First-principles data

compound, space group, method, remark, energy of formation [eV/atom], lab value
Cs2RbIrO6, Fm-3m, BLYP, doubtful: it includes the strain energy of another functional's geometry, -1.09, -
In4Al2AsP5, P3m1, LDA, doubtful: it includes the strain energy of another functional's geometry, -0.31, -
Ag4Br3I, Pm-3m, vdW-DF-cx, -, -0.49, -
Na4Sn2Se3STe2, P1, r2SCAN, -, -0.84, -
Ga3AlBSb5, Imm2, PBEsol, -, 0.08, -
Ag2SbS3, Imm2, PBEsol, -, -0.11, -
ZnAu2Sn, Fm-3m, mBEEF, -, -0.03, -
Cu2HgSnS2TeSe, Cm, LDA, doubtful: it includes the strain energy of another functional's geometry, -0.26, -
NiAu2Sn2, P-6m2, MS2, doubtful: it includes the strain energy of another functional's geometry, -0.18, -
Ni3Sn, I4/mmm, RPA@r2SCAN, -, -0.18, "Ni3Sn (LT, P63/mmc): formation enthalpy -99.6 kJ/mol (298 K, nominal composition Ni0.74Sn0.26, tin solution calorimetry)"
Ta2NbWGe2Si6, I4mm, HSE06, -, -0.36, -
Mg4Mn4Sn3Ge, I4mm, HSE06, -, -0.17, -
Mg2Cd2S3Se, P3m1, PBEsol+D3, -, -1.04, -
Ca4Ir2PdPtZn2, Cm, r2SCAN, -, -0.66, -
Ag2Zn2AlInSe6, P1, PET-MAD-S 1.6 (machine-learned potential), -, -0.69, -
MgCd3SeTe3, Pm, PBEsol, -, -0.54, -